Q: What does RPA@r2SCAN give for tetragonal Hg$_2$Mo$_2$Ni$_3$Ir [I4mm]?
A: The energy of mixing from HgMoIr2 and HgMoNi2 in the P4/mmm structure is -3.776 meV/atom.